First-principles data

* amorphous-phase Zr2Al2O7, one Ar atom, at one cell's bottleneck, in a ring of 4 Al, 1 Zr and 5 O atoms, centred 2.17 Å from the nearest atom of the undisturbed glass, closest contact Ar to O 2.39 Å, at the transition state: r²SCAN+rVV10 (remark: a learned potential made the glass; bonds of the glass change; a lower path may be missing) largest harmonic wavenumber of the guest species with the host immobilized 370 1/cm, 2nd highest guest harmonic frequency in the frozen-host approximation 270 1/cm
* substrate-free ZrO2 film with a thickness of 8 cation layers, cut parallel to the (001) plane of the polar Pca21 crystal, polar axis [001], no adsorbates, faces labeled by the initial (as-cut) polarization direction: LDA on r²SCAN+rVV10 geometries (remark: not checked against measurements; the film left that phase as it relaxed, and what it became depends on the search) surface excess energy per unit area relative to the parent crystal, averaged over both sides 1.647 J/m2, E − E(bulk monoclinic P21/c) 383.0 meV per cation, vacuum level difference between the polar faces (positive minus negative) 0.00 eV